{"formula": "WMoS3Te", "case": "sheet, +1.6% biaxial strain in its plane", "xc": "GGA-PBEsol", "remark": "doubtful", "electron affinity (EA) [eV]": 4.60}
{"formula": "WMoO6", "case": "sheet, +2% biaxial strain in its plane", "xc": "PBE0@PBE", "remark": "doubtful", "electron affinity (EA) [eV]": 6.46}
{"formula": "Sb2SeS2", "case": "sheet, -1.5% biaxial strain in its plane", "xc": "PBEsol+D3(BJ)", "electron affinity (EA) [eV]": 4.24}
{"formula": "InSiTe3", "case": "sheet, +1.5% biaxial strain in its plane", "xc": "LDA", "electron affinity (EA) [eV]": 4.62}
{"formula": "WMo2S6", "case": "ultrathin sheet, under an in-plane biaxial strain of +1.5%", "xc": "HSE", "electron affinity (EA) [eV]": 4.45}
{"formula": "Sn2ZrS6", "case": "ultrathin sheet", "xc": "HSEsol", "electron affinity (EA) [eV]": 5.55}
{"formula": "ordered SnSe0.5Te0.5", "case": "ultrathin sheet", "xc": "r²SCAN", "electron affinity (EA) [eV]": 3.46}
{"formula": "CdGe5O6", "case": "sheet", "xc": "GGA-PBEsol", "remark": "doubtful", "electron affinity (EA) [eV]": 3.55}